Simulation summary

| Formula | Symmetry | Method | Result |
|---|---|---|---|
| Ti2IrAl | F-43m, #216 | r²SCAN | D(EF) 0.55 per eV per atom |
| BaCo2(AsO4)2 | R-3, #148 | r2SCAN+U | Pugh ratio (K/G) 1.63; longitudinal acoustic velocity 4.84 km s⁻¹; transverse sound velocity 2.81 km s⁻¹; mean acoustic wave velocity 3.12 km s⁻¹; Debye temperature 394 K; amorphous limit of the lattice thermal conductivity 1.0 W/(m K) |